Zr$_2$TiCN$_2$ (space group P3m1, no. 156), [0001], [1$\bar{1}$00] shear strain component = +1.2% by r²SCAN => DOS near E$_F$ (about ±0.2 eV) 0.315 states/eV per atom, energy difference ΔE with respect to the unstrained lattice 0.972 meV atom⁻¹, stress in shear 2.215 GPa
WIr$_4$ (space group I4/m, no. 87), lattice fixed to that of WAu$_4$ by r²SCAN => DOS near E$_F$ (about ±0.2 eV) 0.973 states/eV per atom
Cd5Se4Te (space group I4/mmm), on the lattice of Sn5Se4Te by r²SCAN => DOS near E$_F$ (about ±0.2 eV) 0.313 states/eV per atom
RuCuAl$_4$ (space group P4/mmm, no. 123), +2.25% equibiaxial strain in (001), other strain components zero by WC => DOS near E$_F$ (about ±0.2 eV) 0.463 states/eV per atom